Simulation summary

compound & space group & theory & absorption of a small sphere in water (400 to 700 nm) [μm²/μm³] & absorption of a small sphere in water (700 to 1350 nm) [μm²/μm³] \\
\hline
monoclinic NbSc2 & C2/m & r²SCAN & 13 & 3.8 \\
ErAgSn & P-62m & r²SCAN & 11 & 3.9 \\